First-principles data

Q: What does r2SCAN+rVV10 give for Na$_{3}$B$_{3}$OBr (I4/mmm)?
A: The formation energy from the elements is -0.96 eV atom⁻¹.

Task: estimate the r2SCAN+rVV10 result for Ba$_{2}$PtTe (Fm$\bar{3}$m).
Answer: formation energy from the elements -1.28 eV atom⁻¹

Q: What does r²SCAN give for TiV2C3 (I4/mmm)?
A: The formation energy from the elements is -0.67 eV atom⁻¹.

Q: What does GGA-PBEsol give for NiCo$_{2}$S$_{4}$ (Imma)?
A: The formation energy from the elements is -0.55 eV atom⁻¹.

Q: What does HSE06 give for LiLa$_{4}$CoO$_{8}$ (C2/m)?
A: The formation energy from the elements is -2.99 eV atom⁻¹.

Task: estimate the HSEsol result for NaCuAl$_{2}$Te$_{4}$ (I$\bar{4}$2m).
Answer: formation energy from the elements -0.57 eV atom⁻¹

Q: What does r2SCAN+U give for CsSrCo$_{4}$O$_{7}$ (R3)?
A: The formation energy from the elements is -1.53 eV atom⁻¹.

Q: What does r2SCAN+U give for BeCrCl$_{4}$ (P4$_{2}$/mcm)?
A: The formation energy from the elements is -1.45 eV atom⁻¹.